We ran r2SCAN+rVV10 on the reaction P=O + HF → P(F)-OH of one molecule with one P=O bond in B- and P-doped silica glass with B:P:Si = 3:2:14 (simulated as Si28B6P4O75) (at one 1.45 Å bond picked for a low transition state, with the attacked P bonded to 4 O, and the double bond's O to 1 P, with the molecule beside it, before it reacts) (remark: the glass is a bond-switching model) and found that its distance from the attacked P to the double bond's O is 1.47 Å, its distance from the attacked P to the molecule's F is 3.49 Å, its distance from the molecule's F to the transferred H is 1.00 Å and its distance from the double bond's O to the transferred H is 1.39 Å.

When the reaction P=O + H2O → P(OH)-OH of one molecule with one P=O bond in P-doped amorphous SiO2 (PSG) with eight Si atoms for every P atom (simulation cell Si32P4O74) (at one 1.45 Å bond picked for a low transition state, with the attacked P bonded to 4 O, and the double bond's O to 1 P, in the product) is calculated with r2SCAN+rVV10 (remark: the glass is a bond-switching model), the distance from the attacked P to the double bond's O is 1.60 Å, the distance from the attacked P to the molecule's O is 1.66 Å, the distance from the molecule's O to the transferred H is 2.07 Å and the distance from the double bond's O to the transferred H is 0.97 Å.